DFT results

DFT (r2SCAN) run on iron ditelluride (P-3m1, #164) (remark: doubtful: it includes the strain energy of another functional's geometry) finished: structural energy difference relative to the Pnnm form = 116.4 meV atom⁻¹
MACE-MPA-0 (machine-learned potential) run on CoTe2 (Pa-3) (remark: doubtful: it includes the strain energy of another functional's geometry) finished: structural energy difference relative to the Pnnm form = 12.20 meV atom⁻¹